Calculated properties

Y$_3$RhPt$_2$ [Cmmm, #65] was studied in r2SCAN, where its mean atomic volume equals 20.7 Å³ per atom.
Within r²SCAN+rVV10, the 119Sn Mössbauer spectrum of Cs2Tl2SnBr6 [C2/m] is found to have a Sn IS vs. CaSnO$_3$ or SnO$_2$ of 4.20 mm/s, a quadrupole splitting (QS) at the Sn site of 0.05 mm/s, a Sn-site V$_{zz}$ of -0.64 ×10²¹ V/m² and an EFG asymmetry (Sn) of 0.02.
Within r2SCAN, SrCu$_9$Ge$_4$ [I4/mcm, #140] is found to have a mean net atomic charge of Sr from Bader analysis of 1.41 e, a mean net atomic charge of Cu from Bader analysis of -0.05 e and a mean net atomic charge of Ge from Bader analysis of -0.23 e.
Within r2SCAN, Ca$_2$PtAu [Amm2, #38] is found to have a reflectance at 450 nm of 46 %, a reflectance at 550 nm of 51 %, a reflectance at 633 nm of 46 % and a reflectance at 650 nm of 45 %.
MnHfO$_4$ [P2/c, #13] was studied in r²SCAN+U shifted to the HSE06 gap, where its photon energy at which the direct absorption coefficient reaches 1 μm⁻¹ equals 3.49 eV, its calculated excess of the optical onset over the energy gap equals 0.32 eV, its photon energy at which the direct absorption coefficient reaches 10 μm⁻¹ equals 3.80 eV, its absorption coefficient at 589 nm from direct transitions equals 0.00 per μm and its photovoltaic efficiency limit of a 0.5 μm film from direct optical transitions equals 1.2 %.
AgPt$_2$Se$_4$ [Fd-3m, #227] was studied in r2SCAN, where its reflectance at 450 nm equals 43 %, its reflectance at 550 nm equals 39 %, its reflectance at 633 nm equals 41 % and its reflectance at 650 nm equals 42 %.
Within r2SCAN, Ba$_3$ScSb$_2$O$_9$ [P-3m1, #164] is found to have an ω$_p$ of 2.06 eV, a Fermi velocity v$_F$ (rms) of 4.46 ×10⁵ m/s, a resistivity–mean free path product (ρλ) of 57.1 ×10⁻¹⁶ Ω m², a minimum plasma frequency of 0.79 eV, a max. plasma freq. of 2.46 eV and an electrical resistivity times electron mean free path (ρ·λ) for transport along the best axis of 41.6 ×10⁻¹⁶ Ω m².
Gd2(CN2)3 [R-3c] was studied in r2SCAN, where its mean Gd spin moment together with the spin it induces in its surroundings equals 7 μ_B.